## GeSiO4 [C222_1]
DFT (r2SCAN) results
electron effective mass: 0.51 m_e